With rev-vdW-DF2, we obtain for Al(N(CH3)2)2F adsorbed on Al/Ir-terminated IrAl(110) a shortest Al-Ir distance (adsorbate Al, surface Ir) of 2.47 angstrom, a shortest adsorbate-surface Al-Al bond length of 2.93 angstrom, a shortest N-Al distance (adsorbate N, surface Al) of 2.03 angstrom, an Al–N bond distance in the adsorbate of 1.98 angstrom, a r_max(C–N), adsorbate-internal bonds of 1.49 angstrom and an Al–F bond distance in the adsorbate of 1.69 angstrom.